First-principles data

compound & space group & functional & mean electron effective mass [electron masses] & observed \\
\hline
LiBaAs & P-6m2 & r²SCAN+rVV10 & 0.22 & - \\
MgGeAs2 & I-42d & r²SCAN+rVV10 & 0.12 & - \\
PbSnI4 & Pmm2, orthorhombic & DFT-r2SCAN & 0.26 & - \\
CaSi2H4I2 & P3m1, trigonal & DFT-r2SCAN & 0.18 & - \\
RbInO2 & R-3m, rhombohedral & DFT-r2SCAN & 0.31 & - \\
CdGaPS & Pmn21, orthorhombic & DFT-r2SCAN & 0.14 & - \\
Ag2Se & Cmcm, orthorhombic & DFT-r2SCAN & 0.33 & Ag2Se (P212121): electron mass 0.19 m_e (in equilibrium with silver) \\
perovskite-type RbTaO3 & - & DFT-r2SCAN & 0.46 & - \\
1T-SnSe2 & P-3m1, trigonal & DFT-r2SCAN & 0.30 & electron mass 0.4 m_e (trigonal) \\
Tl4SeCl2 & Cc, monoclinic & r²SCAN+rVV10 & 0.34 & - \\
Ge2Br & P-3m1, trigonal & r²SCAN+D4 & 0.12 & - \\
BaCuSbSe3 & P21/m & DFT-r2SCAN & 0.33 & - \\
Tl3AsO4 & P63, hexagonal & DFT-r2SCAN & 0.41 & - \\
AgCrGeS4 & Pm & DFT-r2SCAN & 0.74 & - \\
WMo3Te6Se2 & P-6m2, hexagonal & r²SCAN+D4 & 0.46 & - \\
Cd2B2O5 & P-1, triclinic & DFT-r2SCAN & 0.44 & - \\
As2Te2Se & R-3m, rhombohedral & DFT-r2SCAN & 0.13 & - \\
Cr2Se2S & C2/m & DFT-r2SCAN & 0.63 & - \\
T2-MgAl2C2 & - & DFT-r2SCAN & 0.38 & - \\
RhBr3 & C2/m, monoclinic & r²SCAN+rVV10 & 1.42 & - \\
PtSe2 & P63mc, hexagonal & r²SCAN+rVV10 & 0.23 & - \\
Rb2AgPdI5 & P4/mmm, tetragonal & r²SCAN+rVV10 & 0.23 & - \\
YInSe2 & R-3m, rhombohedral & r²SCAN+rVV10 & 0.73 & - \\
BaMn2As2 & I4/mmm, tetragonal & r²SCAN+rVV10 & 0.36 & - \\
Tl2BaSe2 & P-3m1 & r²SCAN+rVV10 & 0.67 & - \\
Ba2ZrSnO6 & P4/mmm & r²SCAN, without spin-orbit coupling & 0.41 & - \\
Ge7Si5 & P31m, trigonal & r²SCAN+rVV10 & 0.27 & - \\
3R-Lu2CCl2 & - & r²SCAN+D4 & 0.52 & - \\
sulvanite Cu3NbS4 & - & DFT-r2SCAN & 1.28 & - \\
NaSrSb & Pnma, orthorhombic & DFT-r2SCAN & 0.45 & - \\
PbThI6 & P-31c & r²SCAN+rVV10 & 0.96 & - \\
LiMgBO3 & C2/c & DFT-r2SCAN & 0.53 & - \\